Calculated properties

HSE run on In5NAs3Sb in R3m, #160, Se-on-Sb substitution (SeSb), 1 out of 4 finished: electronic density of states near the Fermi level (within about 0.4 eV) = 0.055 states/eV per atom